formula, space group, theory, result
NbVO4, P2_1/c, r²SCAN+U shifted to the HSE06 gap, long-wavelength limit of the optical refractive index n∞ 2.42; optical dielectric constant 5.86; optical constant n at 589 nm 2.69; long-wavelength birefringence 0.092; birefringence Δn at 589 nm 0.169; energy at which direct absorption first reaches 1 per micrometre 2.14 eV
CsRbAuBr, R3m, r²SCAN+rVV10 shifted to the HSE06 gap, long-wavelength limit of the optical refractive index n∞ 1.87; optical dielectric constant 3.50; optical constant n at 589 nm 1.96; long-wavelength birefringence 0.010; birefringence Δn at 589 nm 0.025; Abbe number Vd 12
LuBiTe3, R3m, r²SCAN+rVV10 shifted to the HSE06 gap, long-wavelength limit of the optical refractive index n∞ 3.75; optical dielectric constant 14.1; optical constant n at 589 nm 4.56; long-wavelength birefringence 0.127; birefringence Δn at 589 nm 0.267; energy at which direct absorption first reaches 1 per micrometre 1.42 eV
LiAgO2, P4_2/mmc, r²SCAN shifted to the HSE06 gap, long-wavelength limit of the optical refractive index n∞ 2.41; optical dielectric constant 5.83; optical constant n at 589 nm 2.62; long-wavelength birefringence 0.087; birefringence Δn at 589 nm 0.116; energy at which direct absorption first reaches 1 per micrometre 3.11 eV